Calculated properties

MoSi2 in I4/mmm, #139, oxygen trapped by the molybdenum vacancy, O in 3-fold Si coordination by r2SCAN (remark: not checked against measurements) → ZPE-uncorrected E_bind(O_i–vacancy) with attraction taken as positive 3.42 eV, vacancy trapping energy of interstitial oxygen with zero-point correction (positive when trapping is favorable) 3.44 eV
TaTiN2 in I41/amd, #141, oxygen trapped by the titanium vacancy, O with 1 Ti + 2 Ta + 3 N neighbours by RPBE on rescaled r2SCAN geometries (remark: not checked against measurements; the real crystal is probably full of vacancies, unlike this ideal one) → ZPE-uncorrected E_bind(O_i–vacancy) with attraction taken as positive 0.88 eV, O–vacancy binding energy (relative to interstitial O, positive for attraction, with r2SCAN ZPE correction) 0.89 eV